Calculated properties

VTeS (space group P2/m), spin-restricted / r²SCAN+D3(BJ) / atomic volume 20.9 A^3/atom
InNaS (space group R$\bar{3}$m) / PET-OMat-S (machine-learned potential) / lowest zone-centre optic mode frequency (negative when imaginary) -124.0 cm-1
Sr$_{2}$Ga$_{2}$Se$_{5}$ (space group Ima2), in the Sr$_{2}$In$_{2}$Se$_{5}$ lattice / mBEEF / calculated E$_{g}$ (direct) 0.297 eV
VPt$_{4}$SSe$_{9}$ (space group P3m1) / PBEsol+DMFT / largest screened d-shell local moment in the paramagnetic phase 1.669 μ_B / largest instantaneous d-shell moment m$_{inst}$ 2.253 μ_B / quasiparticle mass renormalisation 2.594
CrOsCo$_{4}$Al$_{2}$ (space group R$\bar{3}$m) / DFT-PBEsol / mass per unit volume 9.407 g/cm^3 / ⟨d$_{NN}$⟩ 2.458 Å / cell parameter a 4.050 Å / c lattice constant 19.83 Å / average Os-site bond length (8 nearest neighbors) 2.484 Å
Mn$_{2}$IrCo$_{2}$PdGa$_{2}$ (space group P$\bar{4}$m2) / BEEF-vdW / electronic density of states near the Fermi level (within about 0.2 eV) 0.322 states/eV per atom / spin polarization around the Fermi energy 66.42 % / largest atomic spin magnetic moment 3.313 μ_B
Ti$_{3}$Cu$_{4}$ (space group I4/mmm) / DFT-PBEsol / net spin moment 0.05 μB/atom
ZrSO (space group Pnma) / HISS / calculated band gap 3.59 eV
In$_{2}$AgSb (space group Amm2) / DFT-HSE06 (remark: doubtful) / electronic density of states near the Fermi level (within about 0.2 eV) 0.200 states/eV per atom
RhSeSO$_{8}$ (space group Cm), at p = 8 GPa / vdW-DF-C09 / net spin moment 0.09 μB/atom
Ti$_{2}$FeIr$_{2}$PdTl$_{2}$ (space group P$\bar{4}$m2) / PET-OMat-S (machine-learned potential) / ΔH$_{f}$ -0.16 eV/atom
Ru$_{2}$Pd$_{3}$Pt$_{3}$ (space group C222) / MGGAC / reflectance R at λ = 589 nm 75.93 % / n at 589 nm 2.736 / optical extinction coefficient at a wavelength of 589 nm 5.614 / n at 193 nm 0.955 / optical extinction coefficient at a wavelength of 193 nm 1.787